{"compound": "MgVO3", "space_group": "Cmcm", "system": "nitrogen incorporated on the oxygen sublattice (2-fold site), 1 in every 24 substituted", "method": "DD-r2SCANH", "theoretical widest DOS gap near the Fermi level EF [eV]": 4.865, "theoretical energy gap between occupied and unoccupied states [eV]": 4.865, "M_tot per cell [μB]": 7, "highest spin magnetic moment among all atomic sites [μB]": 0.804}
{"compound": "ordered In0.5Al0.5As0.5Sb0.5", "space_group": "R3m", "system": "(11-20) surface, 6.5 Å slab", "method": "DFT-LDA", "remark": "doubtful: it includes the strain energy of another functional's geometry", "γ_surf [J m⁻²]": 0.65}
{"compound": "NaCu2CaYS4", "space_group": "P-42m", "method": "PET-OMAD-S (machine-learned potential)", "atomic volume [Å³/atom]": 22.9}
{"compound": "V2GaC", "space_group": "P63/mmc", "system": "(10-10) surface, 10.0 Å slab", "method": "HISS", "theoretical electronic band gap [eV]": 0.00}
{"compound": "VFeGa", "space_group": "I4mm", "system": "(110) surface, 6.0 Å slab", "method": "DFT (PBEsol)", "electronic DOS in a window of about ±0.2 eV centered on the Fermi energy [states/eV per atom]": 1.077}
{"compound": "Ga2AlBAs4", "space_group": "R3m", "system": "(11-20) surface, 5.8 Å slab", "method": "r2SCAN+D4", "γ_surf [J m⁻²]": 0.78}
{"compound": "BaSiO3", "space_group": "P212121", "system": "sulfur incorporated on the oxygen sublattice (site 2 of 3), 1 in every 24 substituted", "method": "MACE-MPA-0+D3(BJ) (machine-learned potential)", "substitutional energy [eV]": 3.01}
{"compound": "Hf8CN4", "space_group": "R-3m", "method": "DFT (r2SCAN)", "length of lattice vector a [Å]": 6.413, "lattice constant c [Å]": 15.79}
{"compound": "B4CO4", "space_group": "I-4", "method": "MACE-MPA-0 (machine-learned potential)", "stiffness matrix element C44 [GPa]": 210.6, "Voigt-Reuss-Hill Poisson ratio ν_VRH": 0.177, "longitudinal sound speed in the polycrystalline material [km/s]": 12.23, "S-wave velocity of the polycrystalline material [km/s]": 7.667, "ΘD (elastic) [K]": 1315}
{"compound": "Li2SnI4", "space_group": "P-1", "system": "neutral lithium interstitial, 35-atom supercell", "method": "DFT (PBEsol)", "theoretical widest DOS gap near the Fermi level EF [eV]": 1.528, "theoretical energy gap between occupied and unoccupied states [eV]": 0.000}
{"compound": "Mg3Au2In", "space_group": "Pmc21", "system": "(110) surface, 7.9 Å film", "method": "PET-MAD-S 1.6 (machine-learned potential)", "γ_surf [J m⁻²]": 1.03}
{"compound": "Co2PtSi2", "space_group": "P4/mbm", "method": "DFT (r2SCAN)", "length of lattice vector a [Å]": 6.612, "lattice constant c [Å]": 2.660, "crystal density [g/cm3]": 10.54, "average nearest-neighbor distance [Å]": 2.376, "minimum interatomic distance [Å]": 2.341}
{"compound": "Pd2Sn4Sb", "space_group": "R-3m", "system": "Cu substituting for Pd, 1 in 8", "method": "DFT-LDA", "electronic DOS in a window of about ±0.4 eV centered on the Fermi energy [states/eV per atom]": 0.463}
{"compound": "ordered Mg0.5Hg0.5Te", "space_group": "P3m1", "system": "lithium incorporated on the magnesium sublattice, 1 in every 9 substituted", "method": "hybrid DFT (HSE06)", "theoretical widest DOS gap near the Fermi level EF [eV]": 1.006, "theoretical energy gap between occupied and unoccupied states [eV]": 0.000}
{"compound": "Mn5Fe2Ni3", "space_group": "Cmmm", "system": "(110) surface, 6.9 Å slab", "method": "DFT (PBEsol)", "remark": "doubtful", "average nearest-neighbor distance [Å]": 2.343, "slab thickness between the outermost nuclei [Å]": 6.453, "minimum interatomic distance [Å]": 2.177}
{"compound": "VPt8", "space_group": "I4/mmm", "method": "DFT (PBEsol)", "electronic DOS in a window of about ±0.2 eV centered on the Fermi energy [states/eV per atom]": 1.006, "Hill shear modulus [GPa]": 100.3, "Young's modulus (Voigt–Reuss–Hill average) [GPa]": 269.6, "stiffness matrix element C11 [GPa]": 416.6, "stiffness matrix element C12 [GPa]": 199.0, "stiffness matrix element C13 [GPa]": 241.0}